Simulation summary

CsLaS2 (space group R-3m)
functional: PET-OMat-S (machine-learned potential)
Hill shear modulus: 19.75 GPa
Young's modulus (Voigt–Reuss–Hill average): 50.07 GPa
Poisson's ratio from the Hill-averaged bulk and shear moduli: 0.267
speed of sound (longitudinal, polycrystalline): 3.842 km s⁻¹
transverse elastic wave velocity in the polycrystal: 2.165 km s⁻¹
elastic Debye temperature θD: 223.3 K

HfZr₂Si₃O₁₂ (space group P2)
functional: SevenNet-0 (machine-learned potential)
Hill shear modulus: 24.47 GPa
Young's modulus (Voigt–Reuss–Hill average): 62.72 GPa
Γ-point frequency of the computational cell's topmost phonon branch: 1049 cm^-1
E_mix (ref. HfSiO₄ and ZrSiO₄, both P2): -0.807 meV atom⁻¹
Poisson's ratio from the Hill-averaged bulk and shear moduli: 0.281
speed of sound (longitudinal, polycrystalline): 4.747 km s⁻¹

AgAuIn2O4 (space group P-6m2)
functional: GGA-PBEsol
Hill shear modulus: 32.39 GPa
Young's modulus (Voigt–Reuss–Hill average): 89.66 GPa
c11: 169.6 GPa
c12: 78.12 GPa
c13: 101.3 GPa
c33: 324.7 GPa

CuPt₃Al₁₂ (space group Im3̄m)
functional: PET-OMat-S (machine-learned potential)
Hill shear modulus: 24.87 GPa
Young's modulus (Voigt–Reuss–Hill average): 70.06 GPa
Γ-point frequency of the computational cell's topmost phonon branch: 355.8 cm^-1
E_mix (ref. CuAl₃ and PtAl₃, both Pm3̄m): 4.619 meV atom⁻¹
Poisson's ratio from the Hill-averaged bulk and shear moduli: 0.408
speed of sound (longitudinal, polycrystalline): 4.897 km s⁻¹

α-MgH2 (space group P42/mnm)
functional: GGA-PBEsol
Hill shear modulus: 32.75 GPa
Young's modulus (Voigt–Reuss–Hill average): 81.25 GPa
c11: 68.99 GPa
c12: 41.74 GPa
c13: 31.58 GPa
c33: 133.6 GPa

HfTi₅N₆ (space group C2/m)
functional: MACE-MPA-0 (machine-learned potential)
Hill shear modulus: 150.4 GPa
Young's modulus (Voigt–Reuss–Hill average): 376.2 GPa

WMo₇N₈ (space group Pmm2)
functional: MACE-MPA-0 (machine-learned potential)
Hill shear modulus: 209.8 GPa
Young's modulus (Voigt–Reuss–Hill average): 538.5 GPa
Poisson's ratio from the Hill-averaged bulk and shear moduli: 0.283

Ta3Nb3As2P4 (space group Cm)
functional: PET-OMat-S (machine-learned potential)
Hill shear modulus: 103.0 GPa
Young's modulus (Voigt–Reuss–Hill average): 261.1 GPa